Simulation summary

According to optPBE-vdW, a neutral As vacancy (site 3 of 5) in Al7P2As5 (Cm) (42-atom cell, from the pure elements) (remark: doubtful: it includes the strain energy of another functional's geometry) has a defect formation enthalpy ΔHf of 3.70 eV.
According to PBEsol, a neutral H interstitial in Hf5TaC2 (P3m1) (32-atom cell, from the pure elements) has a defect formation enthalpy ΔHf of -0.81 eV.
According to MS-B86bl, the point defect V(O)× (next to 2 Ti) in Ba3ZrTi2O9 (#38) (supercell size: 30 atoms, reference: pure elements) (remark: doubtful: it includes the strain energy of another functional's geometry) has a defect formation enthalpy ΔHf of 5.70 eV.
According to LDA, the point defect C(i)× in Ti3Pd5 (#72) (Pd-rich limit, 32-atom supercell) (remark: doubtful: it includes the strain energy of another functional's geometry) has a defect formation enthalpy ΔHf of -0.13 eV.
According to AM05, the point defect V(Na)× in ordered K0.5Na0.5HgBr3 (#148) (supercell size: 40 atoms, reference: pure elements) (remark: doubtful: it includes the strain energy of another functional's geometry) has a defect formation enthalpy ΔHf of 4.03 eV.
At the r²SCAN level, the point defect V(O)× (next to 1 Mn and 1 Nb) in Ba3MnNb2O9 (#164) (supercell size: 30 atoms, reference: pure elements) shows a defect formation enthalpy ΔHf of 6.06 eV.
According to MACE-MPA-0 (machine-learned potential), the point defect N(i)× in Sr3Ta4O12 (#204) (supercell size: 38 atoms, reference: pure elements) has a defect formation enthalpy ΔHf of 1.45 eV.
According to r²SCAN, the point defect Si(Ru)× in Sc3Ru3Ge2Si (#189) (supercell size: 27 atoms, reference: pure elements) has a defect formation enthalpy ΔHf of 1.95 eV.
At the PET-OMat-S (machine-learned potential) level, a neutral Mg vacancy (12-fold site) in BaMg2 (P63/mmc) (36-atom cell, Ba-rich) shows a defect formation enthalpy ΔHf of 0.54 eV.
According to PBEsol, the point defect V(Te)× (site 2 of 4) in ordered Mg0.25Zn0.75S0.5Te0.5 (#156) (supercell size: 48 atoms, reference: pure elements) has a defect formation enthalpy ΔHf of 2.09 eV.
According to optB86b-vdW, the point defect Ga(i)× in InGa3Al2P6 (#21) (supercell size: 24 atoms, reference: pure elements) (remark: doubtful: it includes the strain energy of another functional's geometry) has a defect formation enthalpy ΔHf of 3.62 eV.
At the r²SCAN level, the point defect Al(Sc)× (next to 1 Ag, 3 Al and 4 Ga) in Sc4AgGa2Al (#166) (supercell size: 32 atoms, reference: pure elements) shows a defect formation enthalpy ΔHf of 0.94 eV.
At the r²SCAN level, the point defect Vac(V)× in Zr2VCo3 (#166) (supercell size: 24 atoms, reference: pure elements) shows a defect formation enthalpy ΔHf of 2.37 eV.
According to BEEF-vdW, the point defect B(i)× in NbMnAu2 (#123) (supercell size: 32 atoms, reference: pure elements) (remark: doubtful: it includes the strain energy of another functional's geometry) has a defect formation enthalpy ΔHf of 1.55 eV.
At the LDA level, the point defect As(In)× (next to 1 As and 3 Sb) in In2Al5As6Sb (#8) (supercell size: 42 atoms, reference: pure elements) (remark: doubtful: it includes the strain energy of another functional's geometry) shows a defect formation enthalpy ΔHf of 0.73 eV.
According to PET-OMat-S (machine-learned potential), the point defect Sb(i)× in Ba2AuSb (#123) (supercell size: 32 atoms, reference: pure elements) (remark: doubtful) has a defect formation enthalpy ΔHf of 0.32 eV.
According to PBEsol, the point defect Na(i)× in ordered Cs0.5Na0.5PbBr3 (#146) (supercell size: 30 atoms, reference: pure elements) has a defect formation enthalpy ΔHf of -0.41 eV.
At the r²SCAN+D3(BJ) level, the point defect V(Se)× (site 2 of 2) in La4Cu4O4SSe3 (#99) (supercell size: 32 atoms, reference: pure elements) shows a defect formation enthalpy ΔHf of 3.15 eV.
According to r²SCAN, the point defect B(i)× in UBC (#63) (supercell size: 24 atoms, reference: pure elements) has a defect formation enthalpy ΔHf of 1.72 eV.
At the PBEsol level, the point defect Mn(Pd)× (site 2 of 4) in MnPd9Ga2 (#123) (supercell size: 48 atoms, reference: pure elements) (remark: not the ground state) shows a defect formation enthalpy ΔHf of -0.05 eV.
According to LDA, the point defect V(Se)× (site 4 of 4) in Hf3Sn2S2Se8 (#164) (supercell size: 45 atoms, reference: pure elements) (remark: doubtful: it includes the strain energy of another functional's geometry) has a defect formation enthalpy ΔHf of 3.23 eV.
According to r²SCAN+D3(BJ), a neutral Se-on-Pt antisite (site 3 of 3) in SnPt3Se8 (P2/m) (24-atom cell, from the pure elements) has a defect formation enthalpy ΔHf of 1.96 eV.
According to AM05, the point defect V(Al)× in La3AlO (#221) (supercell size: 40 atoms, reference: pure elements) (remark: doubtful: it includes the strain energy of another functional's geometry) has a defect formation enthalpy ΔHf of 2.62 eV.
According to HSE06, the point defect Al(i)× in GaAlS3 (#155) (supercell size: 70 atoms, reference: pure elements) (remark: doubtful: it includes the strain energy of another functional's geometry) has a defect formation enthalpy ΔHf of 1.85 eV.